We ran PBE on rhombohedral ScCrO3 (scandium chromite) (R3c, No. 161) (collinear AFM, moments changing sign from one (0001) plane to the next) and found that its theoretical density is 4.486 g/cc and its average nearest-neighbor distance is 2.004 Å.

We ran PBE on trigonal CdBeSeTe (P3m1, No. 156) and found that its theoretical density is 5.219 g/cc, its average nearest-neighbor distance is 2.407 Å, its a is 4.166 Å, its lattice constant c is 6.942 Å and its average of the 4 shortest interatomic distances from the Be site is 2.454 Å.

When trigonal HgCd3S2Se2 (P3m1, No. 156) is calculated with PBEsol, the theoretical density is 5.914 g/cc, the average nearest-neighbor distance is 2.571 Å, the a is 4.226 Å, the lattice constant c is 13.79 Å and the average of the 4 shortest interatomic distances from the Cd site is 2.596 Å.

When trigonal intermetallic PtCuAl2 (P-3m1, No. 164) is calculated with PBEsol, the theoretical density is 8.150 g/cc, the average nearest-neighbor distance is 2.537 Å, the a is 3.803 Å, the lattice constant c is 5.085 Å and the average of the 8 shortest interatomic distances from the Pt site is 2.539 Å.

When zinc-blende indium phosphide (+1% biaxial strain parallel to (001)) is calculated with PBE, the theoretical density is 4.530 g/cc, the average nearest-neighbor distance is 2.589 Å, the minimum distance from P to its nearest neighbors is 2.589 Å, the maximum first-shell bond length around phosphorus is 2.589 Å and the strain perpendicular to the (001) plane is -1.060 %. In the lab, unstrained InP (cubic, F-43m) shows a density of 4.79 g/cm³.

When SbAlO3 (R-3c) is calculated with PBE, the theoretical density is 6.084 g/cc, the average nearest-neighbor distance is 1.999 Å, the a is 5.360 Å, the lattice constant c is 12.95 Å and the average of the 12 shortest interatomic distances from the Sb site is 2.682 Å.

When trigonal SbBAs2 (P-3m1, No. 164) is calculated with rev-vdW-DF2, the theoretical density is 5.997 g/cc, the average nearest-neighbor distance is 2.322 Å, the a is 3.594 Å, the lattice constant c is 13.99 Å and the average of the 3 shortest interatomic distances from the As site is 2.438 Å.

When cubic BiScH6 (bismuth scandium hydride) (Fm-3m, No. 225) is calculated with PBEsol, the theoretical density is 3.248 g/cc, the average nearest-neighbor distance is 1.983 Å, the a is 8.101 Å and the average of the 6 shortest interatomic distances from the Sc site is 1.969 Å.